{"compound": "hexagonal Sr2AlRhO6", "space_group": "P63/mmc", "method": "r²SCAN", "magnetization M [μ_B/atom]": 0.2}
{"compound": "tetragonal LaAg4Cd7", "space_group": "I41/a", "method": "r²SCAN", "magnetization M [μ_B/atom]": 0.0}
{"compound": "orthorhombic SrLaZnTl", "space_group": "Cmcm", "method": "r²SCAN", "remark": "the magnetic order is undecided", "magnetization M [μ_B/atom]": 0.0}
{"compound": "tetragonal Y3AlTe6", "space_group": "I41/amd", "method": "r²SCAN", "magnetization M [μ_B/atom]": 0.0}
{"compound": "hexagonal WSiC2", "space_group": "P63mc", "method": "r²SCAN", "magnetization M [μ_B/atom]": 0.0}
{"compound": "tetragonal PbSe", "space_group": "I41/amd", "method": "r2SCAN+rVV10", "magnetization M [μ_B/atom]": 0.0}
{"compound": "orthorhombic Sr3NiO4", "space_group": "Pnma", "method": "r2SCAN+rVV10", "magnetization M [μ_B/atom]": 0.0}
{"compound": "MgSb2I2", "space_group": "P-3m1", "method": "r2SCAN+rVV10", "magnetization M [μ_B/atom]": 0.0}
{"compound": "orthorhombic K4(O2)F2", "space_group": "Cmmm", "method": "r2SCAN+rVV10", "magnetization M [μ_B/atom]": 0.0}
{"compound": "orthorhombic CsInO2", "space_group": "Pna21", "method": "r2SCAN+rVV10", "magnetization M [μ_B/atom]": 0.0}
{"compound": "Pb2CdMnS2Br4", "space_group": "C2/m", "method": "r2SCAN+U+rVV10", "magnetization M [μ_B/atom]": 0.0}
{"compound": "rhombohedral CsK8Br", "space_group": "R-3m", "method": "r²SCAN", "magnetization M [μ_B/atom]": 0.0}